Calculated properties

Calculations on Co_5 adsorbed on pristine rutile TiO2(110) (most stable configuration found, no reaction with the surface) with rev-vdW-DF2 (remark: the same calculation in r2SCAN+rVV10 missed its lab check; an atom lies within the surface; includes the cost of raising sunken adatoms to the surface; another search's cluster is lower in this method; depends on the slab's thickness) yield a cluster binding energy per atom vs. separated adatoms on the surface (positive = bound) of 0.24 eV and an energy cost of splitting off one atom as an isolated adatom of 0.91 eV. With r2SCAN, we obtain for an In atom (bonded to 6 O; 3.66 Å from the defect) at an O vacancy holding one H (charge +1; as H on metal; the missing O was bonded to 1 In, 1 Ga and 1 Zn; nearest metals Ga at 1.7 Å, In at 2.0 Å, Zn at 3.2 Å, Ga at 3.2 Å and In at 3.7 Å) in amorphous In-Ga-Zn-O (In:Ga:Zn = 3:2:1) (remark: such values missed their lab check, which had only other elements; a learned potential made the glass; includes a lasting rearrangement of the glass) a ¹¹⁵In quadrupolar coupling constant C_Q of -367 MHz and a quadrupolar asymmetry parameter ηQ of 0.45.